Computed values

Formula, System, Method, Remark, "Decadic logarithm of the rate of uptake on H-terminated Ge normalised to that on SiO₂ (lower bound, 400 °C)", "Decadic logarithm of the rate of uptake on H-terminated Ge normalised to that on SiO₂ (lower bound, 500 °C)", "Decadic logarithm of the rate of uptake on H-terminated Ge normalised to that on SiO₂ (lower bound, 600 °C)", Upper limit on the base-10 logarithm of the ratio of precursor uptake rates on hydrogen-passivated germanium versus SiO₂ at 400 °C, Upper limit on the base-10 logarithm of the ratio of precursor uptake rates on hydrogen-passivated germanium versus SiO₂ at 500 °C, Upper limit on the base-10 logarithm of the ratio of precursor uptake rates on hydrogen-passivated germanium versus SiO₂ at 600 °C
dimerized Ge(100) (2×1) with one Ge-H bond on every dimer atom vs. a-SiO₂ with [OH] = 4.1 nm⁻², "initial uptake of BCl3 with no inhibitor, precursor pressure at the surface 10 Pa", transition-state theory on HSE06-D3(BJ)//r²SCAN+rVV10 (no better than guessing on published processes), "r2SCAN+rVV10 missed its lab check on sticking probabilities; first steps on ideal surfaces, not a film's selectivity; one patch of a glass that a learned potential made; the limits are for a further step that takes 1 s or no time; the slab has a lower form; this approach missed its lab check on selectivity", -10.7, -9.3, -8.2, -4.0, -3.4, -3.0